Calculated properties

compound	case	theory	remark	(+1/0) charge transition level above the a-Al₂O₃ VBM [eV]
interstitial oxygen near the interface between amorphous Al₂O₃ and the underlying amorphous SiO₂	0.5 Å from interface 2 on the a-Al₂O₃ side, q = +1: 1 O + 1 Si neighbours, q = -2: 1 Al + 1 Si neighbours	TASK	one site in one model; one charge is only metastable; the glass itself may hold the carrier; not converged with the cell's size; the same calculation in HSE06 missed its lab check	-0.33